Simulation summary

formula & system & theory & remark & segregation energy from a substitutional site in bulk NiSi (negative if bound) (most stable site) [eV] \\
\hline
substitutional Mn on Si sites at the (101) twin boundary of MnP-type NiSi & 1.01 nm² per solute atom & PBEsol & not checked against measurements & -0.34 \\